Ca2AgZn2P3 [P63/mmc], neutral Ag vacancy defect, 48-atom cell | r²SCAN | mean outward shift of the defect site's first shell of neighbours -0.101 Å | largest shift of a host atom 0.126 Å
lead iron tantalate [Amm2], neutral O vacancy defect (next to 1 Fe and 1 Ta), 30-atom cell | r²SCAN (remark: not the ground state) | mean outward shift of the defect site's first shell of neighbours -0.046 Å | largest shift of a host atom 0.293 Å
In4NPAs2 [Pmm2], neutral P-on-As antisite, 32-atom cell | r²SCAN | mean outward shift of the defect site's first shell of neighbours -0.058 Å | largest shift of a host atom 0.067 Å
Pd5Ag2Bi [C2/m], neutral Ag-on-Pd antisite (next to 4 Ag, 2 Bi and 6 Pd), 32-atom cell | r²SCAN | mean outward shift of the defect site's first shell of neighbours 0.013 Å | largest shift of a host atom 0.079 Å
LaCu2Ga3 [P6/mmm], neutral Cu vacancy defect, 36-atom cell | r²SCAN | mean outward shift of the defect site's first shell of neighbours -0.042 Å | largest shift of a host atom 0.065 Å
Mo3Co2PtAl2 [Pm], neutral Al-on-Mo antisite (site 3 of 3), 32-atom cell | GGA-PBEsol | mean outward shift of the defect site's first shell of neighbours -0.015 Å | largest shift of a host atom 0.143 Å
In3GaAl3N7 [R3m], neutral N vacancy (site 5 of 7), 42-atom cell | r²SCAN | mean outward shift of the defect site's first shell of neighbours 0.014 Å | largest shift of a host atom 0.036 Å
CrSbSe [P213], neutral Sb vacancy defect, 24-atom cell | r²SCAN | mean outward shift of the defect site's first shell of neighbours -0.004 Å | largest shift of a host atom 0.218 Å
Nb3W5 [Im-3m], neutral W vacancy defect (next to 6 Nb and 2 W), 32-atom cell | r²SCAN | mean outward shift of the defect site's first shell of neighbours -0.056 Å | largest shift of a host atom 0.071 Å
CrRu2Co [P4/mmm], neutral Cr vacancy defect, 32-atom cell | r²SCAN (remark: doubtful) | mean outward shift of the defect site's first shell of neighbours -0.031 Å | largest shift of a host atom 0.068 Å
HfTi3C2N2 [Pmmm], neutral N vacancy defect (next to 2 Hf and 4 Ti), 32-atom cell | r²SCAN | mean outward shift of the defect site's first shell of neighbours 0.084 Å | largest shift of a host atom 0.097 Å
ScCuZnAl [F-43m], neutral Sc-on-Zn antisite, 32-atom cell | r²SCAN | mean outward shift of the defect site's first shell of neighbours 0.088 Å | largest shift of a host atom 0.107 Å
W3MoS5Te3 [Cm], neutral W-on-Te antisite (site 3 of 3), 24-atom cell | r2SCAN+D3(BJ) | mean outward shift of the defect site's first shell of neighbours -0.150 Å | largest shift of a host atom 0.160 Å
Ga4AlAs5 [I-4m2], neutral As vacancy defect (site 1 of 3), 50-atom cell | r²SCAN | mean outward shift of the defect site's first shell of neighbours -0.258 Å | largest shift of a host atom 0.279 Å
LaSc2Ga2 [I4/mmm], neutral Ga-on-La antisite, 25-atom cell | r²SCAN | mean outward shift of the defect site's first shell of neighbours 0.007 Å | largest shift of a host atom 0.103 Å
MgCdZn2O4 [Pmm2], neutral Mg vacancy defect, 32-atom cell | r²SCAN | mean outward shift of the defect site's first shell of neighbours 0.203 Å | largest shift of a host atom 0.236 Å
In3Al3N2As4 [P3m1], neutral In vacancy defect (next to 3 N), 36-atom cell | r²SCAN (remark: doubtful: the result may have an error that comes from the set-up or the analysis) | mean outward shift of the defect site's first shell of neighbours 0.523 Å
Ni3Zn [I4/mmm], neutral Ni vacancy (site 3 of 3), 32-atom cell | r²SCAN | mean outward shift of the defect site's first shell of neighbours -0.017 Å | largest shift of a host atom 0.059 Å
Rb2ThCl2I4 [C2/m], neutral I vacancy, 36-atom cell | r²SCAN | mean outward shift of the defect site's first shell of neighbours 0.137 Å | largest shift of a host atom 0.778 Å
HfZrNb2S8 [C2/m], neutral Zr-on-Nb antisite, 24-atom cell | r2SCAN+D3(BJ) | mean outward shift of the defect site's first shell of neighbours 0.051 Å | largest shift of a host atom 0.054 Å
HfZrN2 [P-6m2], neutral Hf vacancy, 48-atom cell | r²SCAN | mean outward shift of the defect site's first shell of neighbours 0.102 Å | largest shift of a host atom 0.105 Å
Y8GeSe3S3 [R-3m], neutral S vacancy defect, 30-atom cell | r²SCAN | mean outward shift of the defect site's first shell of neighbours 0.004 Å | largest shift of a host atom 0.035 Å
SrGe2 [R-3m], neutral Sr vacancy, 24-atom cell | r²SCAN | mean outward shift of the defect site's first shell of neighbours -0.028 Å | largest shift of a host atom 0.111 Å
Sc4Ga2CN [P-3m1], neutral N vacancy defect, 32-atom cell | r²SCAN | mean outward shift of the defect site's first shell of neighbours 0.094 Å | largest shift of a host atom 0.167 Å
In6N5As [P31m], neutral As-on-In antisite (site 3 of 3), 36-atom cell | r²SCAN | mean outward shift of the defect site's first shell of neighbours 0.014 Å | largest shift of a host atom 0.220 Å
ZnSnGe2O7 [C2], neutral Zn-on-Ge antisite, 33-atom cell | HSE | mean outward shift of the defect site's first shell of neighbours 0.161 Å | largest shift of a host atom 0.865 Å
Y2InAlN4 [Pm], neutral Y vacancy defect (site 1 of 2), 32-atom cell | GGA-PBEsol | mean outward shift of the defect site's first shell of neighbours 0.007 Å | largest shift of a host atom 0.259 Å
SnGeSi4 [P-3m1], neutral Si vacancy defect (site 3 of 4), 36-atom cell | r²SCAN | mean outward shift of the defect site's first shell of neighbours -0.438 Å | largest shift of a host atom 1.140 Å
K2IrO4 [C2/m], neutral O vacancy defect (next to 1 Ir), 28-atom cell | r²SCAN | mean outward shift of the defect site's first shell of neighbours 0.338 Å | largest shift of a host atom 0.339 Å
ScGa3Al2N6 [P-4m2], neutral Ga-on-Al antisite, 48-atom cell | r²SCAN | mean outward shift of the defect site's first shell of neighbours 0.049 Å | largest shift of a host atom 0.050 Å
Ta2CrS6 [C2/m], neutral S vacancy defect (next to 1 Cr and 2 Ta), 36-atom cell | rVV10 | mean outward shift of the defect site's first shell of neighbours 0.420 Å | largest shift of a host atom 0.472 Å
SnGeSeTe [R3m], neutral Te-on-Sn antisite, 28-atom cell | r²SCAN | mean outward shift of the defect site's first shell of neighbours 0.242 Å | largest shift of a host atom 0.243 Å